InAl4BiSb4 (space group Cm, No. 8) by PBEsol -> polycrystalline shear wave velocity 2.288 km/s, Debye temperature ΘD from the average sound velocity 242.3 K
MoAs2 (space group C2/m), +0.8% biaxial strain in the (001) plane by PBEsol -> near-Fermi-level density of states (DOS, window half-width ≈ 0.2 eV) 0.368 states/eV per atom, strain energy per atom 1.984 meV atom⁻¹, half-trace of the in-plane stress tensor (compression negative) 2.341 GPa
YSbS3 (space group P21/m) by LDA (remark: doubtful: it includes the strain energy of another functional's geometry) -> E_f -1.3 eV/atom
TiRu2CN2 (space group Cm, No. 8), in the unit cell of TiMo2CN2 by AM05 -> near-Fermi-level density of states (DOS, window half-width ≈ 0.2 eV) 0.508 states/eV per atom